Crystal & Space group & System & Theory & Remark & Result \\
\hline
bare Al(111) & - & ordered monolayer of the sulfonic acid C4H10O3S (R-SO3H → RSO3* + ½ H2, R = butyl) & optB88-vdW on rev-vdW-DF2 geometries & not checked against measurements; a thicker slab binds a little more weakly; a small difference, which magnifies errors & reaction energy per added molecule (on going from 3.63 to 4.15 per nm², negative if favourable) -2.9 eV; reaction energy per added molecule (on going from 4.15 to 4.84 per nm², negative if favourable) -1.6 eV \\
Ge(110), with one H on each top Ge atom & - & etch step (*Ge)(*GeH)2Ge(OH) + H2O(g) → (*Ge)(*GeH)Ge(OH)2 + *GeH2 (H2O breaking the Ge-Ge chain bond), 1.36 nm² cell & RPBE//r2SCAN+rVV10 & r2SCAN+rVV10 missed its lab check on barriers & activation barrier (from the adsorbed state) 2.43 eV; transition-state energy (relative to the separated reactants) 2.32 eV; reverse barrier 0.80 eV \\
protolytic ligand exchange Zr(N(CH3)2)4 + N2H4 → Zr(N(CH3)2)3(NH2NH) + HN(CH3)2 in the gas phase & - & - & ωB97M-V//ωB97X-D3(BJ) & - & Eckart tunneling factor at the highest transition state (100 °C) 1; Eckart tunneling factor at the highest transition state (200 °C) 1; Eckart tunneling factor at the highest transition state (300 °C) 1; Eckart tunneling factor at the highest transition state (400 °C) 1 \\
Si3N4 on polar-face Al0.25Ga0.75N & - & Si atom (bonded to 3 N at 1.71 to 1.75 Å; 1.8 Å from the defect's centre; 1.6 Å into the amorphous Si3N4 from the interface at the metal face (0001) of Al0.25Ga0.75N) at an N vacancy (charge +1; 1.2 Å into the amorphous Si3N4 from the interface at the metal face (0001) of Al0.25Ga0.75N) in a stack & r2SCAN ΔSCF on HSE06 geometries & atoms' shifts narrowly missed their lab check; one small model of the interface; the frozen core made Si's shifts 12% too large in test molecules & core-level Si 2p binding-energy shift (relative to the mean line inside the amorphous Si3N4 without the defect) -0.07 eV \\
As in place of one Ti atom 1.1 Å below the Si/Ti-terminated Ti5Si3(0001) surface & - & As relaxes off the site & r2SCAN+rVV10 on rescaled rev-vdW-DF2 geometries & the same calculation in rev-vdW-DF2 missed its lab check on pure metals; the slab may have a lower magnetic state & substitution energy (As taken from gaseous AsH3 minus 3/2 H2, Ti returned to solid Ti) 1.06 eV; segregation energy (from the like site 3.8 Å deep, negative if this site is favored) -0.89 eV \\
aqueous cleavage of the Si-P bond of SiH2(OH)-PH2 (a cluster model of phosphorus-doped silicon) by F⁻ with NH4⁺ & - & extra explicit H2O: 3, etchant: 1 mol/L, preassociated, mechanism: associative & ωB97M-V/SMD//B3LYP-D4 & this method missed its lab check & electronic energy of the reactant complex relative to the separated reactants -41.7 kJ/mol; electronic energy of the first transition state relative to the separated reactants (Si-F forms) -20.9 kJ/mol; electronic energy of the first intermediate relative to the separated reactants (adduct) -35.3 kJ/mol; electronic energy of the second transition state relative to the separated reactants (Si-P breaks) -8.9 kJ/mol; electronic energy of the second intermediate relative to the separated reactants (with the bond broken and a new group on the center) -16.3 kJ/mol; electronic energy of the third transition state relative to the separated reactants (H transfer) -13.6 kJ/mol \\
polar o-phase (Pca21) HfO2 (001) film with 6 layers of metal ions and vacuum on both sides & - & polar c axis, 1 HF adsorbed on each surface per 26 Å² cell, surfaces labeled by the as-cut polarization & r2SCAN+rVV10 & not checked against measurements; the film left that phase as it relaxed, and what it became depends on the search; rough, as the bare film leaves this phase & energy change from the bare film (per HF taken up, negative if favorable) -2.611 eV \\
vacancy-compensated Be-doped Pca2₁ Hf0.5Zr0.5O2, Be on 3.12% of cation sites and vacancies on 1.56% of O sites & - & (001)-oriented film at 0% epitaxial strain, biaxial, one Zr16Hf15BeO63 special quasirandom structure, uniform switching in which polar layers become spacers and vice versa & HSE06 on r2SCAN+rVV10 geometries & not checked against measurements & switching barrier 47.3 meV per formula unit \\
decomposition of adsorbed cyclo[CH2CH2CH2CHCH2CH2CHCH] to adsorbed 1,5-cyclooctadiene and adsorbed H on Pt(111) & - & cod: 1,5-cyclooctadiene & rev-vdW-DF2 & this method missed its lab check & activation barrier from the adsorbed reactant 0.87 eV \\
PdSi (palladium monosilicide) & Pnma & freestanding 0.69-nm-thick (010)-oriented thin film, number of atomic layers N = 4 & r2SCAN & this method missed its lab check on elements' work functions & work function 4.66 eV \\
wurtzite aluminium nitride & P6_3mc & complex formed by a substitutional boron impurity at the aluminum site and a substitutional boron impurity at the aluminum site, charge -1, spin 1/2, about C1 symmetry, nucleus: N with 1 B at 1.58 Å and 3 Al at 1.91 to 1.92 Å, 1.58 Å from the atom with the most spin & r2SCAN on HSE06 geometries & this charge is never the stable one; in a test radical the isotropic part was over 25% off the all-electron value & isotropic ¹⁴N hyperfine coupling a 16.5 MHz; axial ¹⁴N hyperfine coupling b (A∥ = a + 2b) 2.08 MHz \\
oxygen vacancy with added NH near the interface of amorphous Al2O3 on β-Ga2O3(-201) & - & 1.1 Å from interface 1 on the β-Ga2O3 side & TASK & one site in one model; the passivant doesn't stay bonded at the defect; includes a wider rearrangement of the stack; the same calculation in HSE06 missed its lab check & transition level above valence band of β-Ga2O3 (+2/0) 0.57 eV \\
a single Ru adatom at an A step (with a square microfacet) of Pd(111) & - & - & PBEsol & the same calculation in r2SCAN+rVV10 missed its lab check on barriers; the adatom is metastable, as it's lower once it enters or rearranges the surface & hopping barrier on the upper terrace 0.054 eV; hopping barrier along the step's foot 0.727 eV; barrier for descending the step by a hop, from its upper edge 0.758 eV; Ehrlich-Schwoebel barrier by a hop (descent saddle less terrace saddle) 0.747 eV; barrier for descending the step by exchange, from its upper edge 0.007 eV; Ehrlich-Schwoebel barrier by exchange (descent saddle less terrace saddle) -0.005 eV \\
α-cristobalite SiO2(101) with 4.9 single silanols per nm² & - & reaction O-H* + Ti(C5Me5)(OMe)3 → O-Ti(C5Me5)(OMe)2* + MeOH (first ligand exchange), 1.63 nm² cell & r2SCAN+rVV10 & - & zero-point correction to the activation barrier (from the adsorbed state) -0.10 eV; zero-point correction to the transition-state energy (relative to the separated reactants) -0.07 eV; zero-point correction to the adsorption energy before reaction 0.03 eV; zero-point correction to the reaction energy (from the separated reactants to the separated products) -0.02 eV \\
Mo at the Σ27 (115)[1-10] symmetric tilt grain boundary in fcc Cu & - & substituting for Cu, 1.0 solute atoms per nm² & LDA + Landauer transport & the same calculation in r2SCAN missed its lab check on pure metals' clean boundaries; may depend on the cell's size; what a magnetic solute adds depends strongly on the functional; the functionals differ on the solute's moment; may not be converged; the boundary changed form in its last relaxation; its magnetic state is unsure & specific resistance added to the clean boundary's 0.301 fΩ m²; specific resistance 0.419 fΩ m²; mean electron reflection probability 32.2 %; Landauer conductance per area 0.7681 ×10¹⁵ S/m² \\
isolated Cu adatom on graphene under 1.5% biaxial tensile strain & - & - & transition-state theory on PBEsol with r2SCAN+rVV10's prefactor & the same calculation in r2SCAN+rVV10 missed its lab check on barriers; only a scale, as the barrier is under 3 kT & rate per path of hopping in the easiest direction (25 °C) 5e+11 s⁻¹; rate per path of hopping in the easiest direction (100 °C) 5.9e+11 s⁻¹; rate per path of hopping in the easiest direction (250 °C) 7e+11 s⁻¹; rate per path of hopping in the easiest direction (400 °C) 7.8e+11 s⁻¹ \\
ordered Hf0.5Zr0.5O2 & Pc & complex formed by a substitutional carbon impurity at the oxygen site and a substitutional lanthanum impurity at the zirconium site, ordered phase of the alloy, minimum-energy defect configuration at each q & r2SCAN & the supercell may bias an open shell's anisotropy; not checked against measurements & slope of the formation energy with tensile biaxial strain in the (001) plane (charge 0) -232 meV/%; slope of the formation energy with tensile strain under uniaxial stress along [100] (charge 0) -91 meV/% \\
C DB with three Si nearest neighbours near the interface of SiO2/4H-SiC, polar faces & - & 0.8 Å into the 4H-SiC from interface 2, the C face, (000-1), of 4H-SiC against SiO2, total charge -1, reaction: C-H + H in a bond of the channel → bare C + H2 & HISS & one path at one site in one model; the bonds that change differ from those named; only one step of a longer route, starting from an intermediate; the same calculation in HSE06 missed its lab check & energy of the initial state relative to the neutral dangling bond alone, H2 in the gas and an electron at the conduction edge of 4H-SiC -2.97 eV \\
polar Pca2_1 HfO2(111) slab between the (0001) faces of two ruthenium electrodes shorted together & - & 6 cation planes thick, hcp Ru strained to fit the film, abrupt single-domain model, polarization counted from cubic fluorite, with 1/2 O removed and 1/2 N added for each outermost cation at its top interface, polarized away from the top interface & RPBE on r2SCAN+rVV10 geometries & not checked against measurements & shift of the top interface's electron barrier from the stoichiometric interface's -0.08 eV \\
amorphous In-Zn oxide (In:Zn = 2:1) & - & In atom (bonded to 5 O; 2.73 Å from the defect) at an O vacancy holding one H (charge +1; as H on metal; the missing O was bonded to 3 In and 1 Zn; nearest metals In at 2.1 Å, Zn at 2.4 Å, In at 2.6 Å, In at 2.7 Å and In at 3.0 Å) & r2SCAN & not checked against measurements; a learned potential made the glass; includes a lasting rearrangement of the glass; without the cell's charged background, about 0.2 eV higher per unit of positive charge; with the core hole its sign may differ & initial-state In 1s binding-energy shift (relative to its element's mean in the defect-free film) 0.17 eV; initial-state In 1s binding-energy shift (relative to the same atom without the defect) 0.18 eV \\
H interstitial in amorphous In-Sn-Zn-O (In:Sn:Zn = 4:1:1) & - & E_F at the CBM, referenced to ½H2 & HSE06 & a learned potential made the glass; not checked against measurements & standard deviation over sites of the formation energy (charge +1) 0.26 eV; standard deviation over sites of the formation energy (charge -1, counting only the hydride at -1) 0.34 eV \\
parallel bilayer of Bi2Se3 in AbCaB CaBcA stacking & - & site order: bottom to top, uppercase = anion & r2SCAN+rVV10 & not checked against measurements & valence band maximum relative to the vacuum above (at 0.05 of the way from Γ to M) -5.877 eV; share of the valence band maximum on layer 1 from the bottom 50 %; share of the valence band maximum on layer 2 from the bottom 50 %; conduction band minimum relative to the vacuum above (at Γ) -5.028 eV; share of the conduction band minimum on layer 1 from the bottom 50 %; share of the conduction band minimum on layer 2 from the bottom 50 % \\
an N vacancy with added 2 F near the interface of pseudomorphic Al0.25Ga0.75N on GaN(0001) & - & 1.0 Å into the Al0.25Ga0.75N from interface 1, the Ga face, (0001), of GaN against Al0.25Ga0.75N & r2SCAN & one site in one model; not checked against measurements & binding energy (positive if bound) relative to 2 separate atoms of interstitial F 4.5 Å into the Al0.25Ga0.75N (Fermi level at the VBM of GaN) 8.98 eV; binding energy (positive if bound) relative to 2 separate atoms of interstitial F 4.5 Å into the Al0.25Ga0.75N (Fermi level at mid-gap of GaN) 6.61 eV; binding energy (positive if bound) relative to 2 separate atoms of interstitial F 4.5 Å into the Al0.25Ga0.75N (Fermi level at the CBM of GaN) 4.25 eV \\
HfF3–OHf(OH)3 + H2O (aqueous Hf–O cleavage, HfO2 cluster model) & - & microsolvated by 3 additional waters, hydrolysis in pure water & LC-ωPBE-D3(BJ)/SMD//B3LYP-D4 & this method missed its lab check; includes the metal's uptake of water; the metal may hold too few waters; forms with a further bridge, which can be much lower, were left out & Gibbs energy of the reactant complex relative to the separated reactants (25 °C) -137.0 kJ/mol; Gibbs energy of the transition state relative to the separated reactants (Hf-O breaks, 25 °C) -71.4 kJ/mol; Gibbs energy of the product complex relative to the separated reactants (25 °C) -93.1 kJ/mol \\